[transition-state theory on HSE06-D3(BJ)//r2SCAN+rVV10] amorphous HfO2 surface bearing 6.7 OH groups per nm², reaction [C2H3O2]* + HfCp2Cl2 → Cl* + [C2H3O2]Hf(C5H5)2Cl* (HfCp2Cl2 = dichlorobis(cyclopentadienyl)hafnium) at a full inhibitor layer of acetic acid (bound by AcOH + OH* → C2H3O2* + H2O; 6.7 per nm²), 1.19 nm² surface unit cell, gas-phase pressure of 10 Pa (remark: not checked against measurements; a higher saddle may lie on the way; an unconfirmed saddle; in the adsorbed product the ligand only bridges to the surface; one patch of a glass that a learned potential made; the product can fall back, so it assumes a further step that takes 1 s; with estimated vibrations): lg(r_net / s⁻¹) per site, competing pathways excluded, T = 150 °C = -17.7, lg(r_net / s⁻¹) per site, competing pathways excluded, T = 250 °C = -17.2, lg(r_net / s⁻¹) per site, competing pathways excluded, T = 350 °C = -16.9
[DFT-PBEsol] wurtzite AlN with Sc on 16.7% of the cation sites, (0001) film at +2% biaxial strain, one quasi-random Al40Sc8N48 cell, single domain (remark: not checked against measurements): piezoelectric coefficient e33 = 2.72 C m⁻², piezoelectric coefficient e31 = -0.65 C m⁻², piezoelectric coefficient e15 = -0.17 C m⁻², clamped-film piezoelectric coefficient e31,f = -2.25 C m⁻²
[transition-state theory on rev-vdW-DF2//r2SCAN+rVV10] methylated amorphous SiO2 (a model of SiOCH), with 2.8 Si-CH3 and 1.4 OH per nm², reaction O-H* + Ru(EtCp)2 → O-Ru(EtCp)* + EtCpH (Ru(EtCp)2 = bis(ethylcyclopentadienyl)ruthenium) at a full inhibitor layer of (dimethylamino)dimethyl(octyl)silane (bound by SiMe2(nOct)(NMe2) + H* → SiC10H23* + C2H7N; 0.7 per nm²), 1.45 nm² cell, gas at 10 Pa (remark: not checked against measurements; one patch of a glass that a learned potential made; the slab may have a lower form; with estimated vibrations): Arrhenius activation energy referenced to the adsorbed state at 250 °C = 2.18 eV, log10 k_fwd (k_fwd in s⁻¹, adsorbed reactant) at 250 °C = -7.9, log10(k_rev/s⁻¹) at 250 °C = 7.3, Ea,des of the gaseous product at 250 °C (Arrhenius) = 1.56 eV, base-10 logarithm of the product desorption rate constant in s⁻¹ at 250 °C = 4.2, base-10 logarithm of the reactive sticking coefficient, 250 °C = -24.3
[DFT (r2SCAN)] underdense amorphous InGaZnO4 of density 5.53 g/cm³, O atom (bonded to 1 In, 1 Ga and 1 Zn; 1.81 Å from the defect) at interstitial H (charge +1; as a hydroxyl; nearest metals In at 2.6 Å, In at 2.6 Å, Ga at 2.8 Å, Zn at 3.1 Å and In at 3.1 Å) (remark: such values missed their lab check; a learned potential made the glass; includes a lasting rearrangement of the glass): ¹⁷O C_Q = -4.70 MHz, ηQ = 0.46
[transition-state theory on HSE06-D3(BJ)//r2SCAN+rVV10] otherwise H-saturated Si(111), reaction GeH4(g) → GeH3* + H* (dissociative adsorption) at two neighbouring top atoms (bare Si and bare Si), 1.15 nm² supercell (remark: r2SCAN+rVV10 missed its lab check on barriers): base-10 logarithm of the per-site rate (s⁻¹, per free site) of barrier crossing from the gas at 1 Torr and 400 °C = 3.7, base-10 logarithm of the per-site rate (s⁻¹, per free site) of barrier crossing from the gas at 1 Torr and 600 °C = 3.6, base-10 logarithm of the per-site rate (s⁻¹, per free site) of barrier crossing from the gas at 1 Torr and 800 °C = 3.5, base-10 logarithm of the per-site rate (s⁻¹, per free site) of barrier crossing from the gas at 1 Torr and 1000 °C = 3.5, base-10 logarithm of the rate constant (s⁻¹) at 400 °C, with the adsorbed state as the initial state = 10.7, base-10 logarithm of the rate constant (s⁻¹) at 600 °C, with the adsorbed state as the initial state = 10.9
[HSE06-D3(BJ)//r2SCAN+rVV10] (0001) facet of wurtzite-type ZnO bearing 5.6 bridging hydroxyl (OH) groups per square nanometer, reaction MoO2Cl2 → MoO2Cl* + Cl*, surface cell area 1.08 nm² (remark: r2SCAN+rVV10 missed its lab check on barriers; a higher saddle may lie on the way; a lower path may exist; other bonds change too; the polar slab has an unscreened field): ΔETS (vs. separated reactants) = -3.66 eV
[RPBE//rev-vdW-DF2] CCHCHCHCHC(a) → CCHCHCHCC(a) + H(a) on the Ir(111) facet: forward activation barrier from the adsorbed reactant = 1.29 eV
[a mean-field microkinetic model on r2SCAN+rVV10//rev-vdW-DF2 (worse than guessing on published processes)] thermal (plasma-free) ALD of Mo on Mo(111), MoOCl4 + O2 chemistry, doses: 10 Pa for 2 s then 100 Pa for 10 s, with 5 s purges (remark: this model missed its lab check; saturation is unsure, as dense layers rebuild the surface; no growth of Mo, with solid MoO2 favoured; that may be false, as this functional puts deposition too far uphill): net Mo GPC at 100 °C = 0.00 atoms/nm², net Mo GPC at 200 °C = 0.00 atoms/nm², net Mo GPC at 300 °C = 0.00 atoms/nm², net Mo GPC at 400 °C = 0.00 atoms/nm²
[rev-vdW-DF2 on r2SCAN+rVV10 geometries] organosilicate glass (SiCOH) with two methyl groups to three Si (modelled as Si27C18O45H54), one HCl molecule, at one cell's bottleneck, centred 1.39 Å from the nearest atom of the undisturbed glass, closest contact H to O 1.99 Å (remark: not checked against measurements; the glass is a bond-switching model): permeation barrier (highest point on the lowest-barrier path through the glass, relative to the free gas) = 0.56 eV, migration barrier from the lowest-energy site to the highest saddle point on the most favorable path through the glass = 0.91 eV
[DFT (r2SCAN)] sapphire (aluminium oxide), point defect Fe_Al, overall spin moment 2 μB when the defect charge is +1, 3 μB when it is 0, metastable arrangement when it is 0 (remark: a lower electronic state was found; this method missed its lab check): ε(+1/0) − Ev = 1.97 eV, Ec − ε(+1/0) = 5.18 eV
[r2SCAN+rVV10] clean Cu(111) surface, reaction Hthd → C11H19O2* + H* (by C-H scission; Hthd = 2,2,6,6-tetramethyl-3,5-heptanedione (enol)), surface cell area 1.48 nm²: q_Bader of the reacting Cu atom at the transition state = 0.18 e, q_Bader of the reacting C atom at the transition state = -0.18 e, q_Bader of the reacting H atom at the transition state = -0.14 e
[HSE06 ΔSCF on r2SCAN+rVV10 geometries] hydroxylated monoclinic ZrO2(-111) surface (4.5 bridging OH/nm²), surface O atom (bonded to 3 Zr, and to Si of the adsorbate; 0.7 Å below the adsorbate-free surface's top heavy atom) beside reacted SiH2I2 (split into SiH2 (on O and Zr), I (on Zr) and I (with no bond to the surface)), surface concentration Γ = 0.75 nm⁻² (remark: its lab check passed, but had no case like this; other products may be lower): binding energy Eb of the oxygen 1s level with respect to the vacuum level of the surface without adsorbates (calibrated to one measured line) = 535.76 eV, O 1s CLS relative to the substrate component = 1.12 eV
[HSE06 on r2SCAN+rVV10 geometries] polar Pca2₁ phase of Hf0.5Zr0.5O2 with 6.25 cat.% Sc and compensating vacancies on 1.56% of O sites, biaxially strained (0%) (001) film, single Hf15Zr15Sc2O63 SQS, coherent polarization reversal, O-crossing path through Pbcm (cation planes traversed) (remark: not checked against measurements): barrier height for polarization switching = 179.6 meV per formula unit
[DFT (r2SCAN)] [1-10] symmetric tilt grain boundary Σ11(332) in fcc-Rh: r_max of interstitial sites (site centre to nearest nucleus) = 2.16 angstrom
[DFT-PBEsol] GaN (wurtzite), La content 8.33% of cation sites, film orientation (0001), -2% biaxial strain, single quasi-random Ga44La4N48 supercell, lowest unconstrained path located for switching 48 formula units (remark: not checked against measurements): barrier height for polarization switching = 87.4 meV per formula unit
[LAK + Boltzmann transport] NiSi(100)-Si (MnP prototype), flat clean surface, as-cut d12 = 0.87 Å, second layer (Ni), 1x1 surface unit cell (remark: the same calculation in r2SCAN missed its lab check on pure metals): fraction of drift momentum lost in surface scattering, 1 - p (0 if specular) = 0.330, resistivity size-effect coefficient per surface, Δρ × t, thick-film limit, average over current directions = 7.81 μΩ cm nm, excess resistivity × film thickness per surface, thick-film limit, for current flow along [010] = 9.30 μΩ cm nm, excess resistivity × film thickness per surface, thick-film limit, for current flow along [001] = 6.33 μΩ cm nm, diffuse scattering fraction 1 - p before relaxation (0 for specular scattering) = 0.335, Δρ·d per surface, thick-film limit, p = 0 = 23.66 μΩ cm nm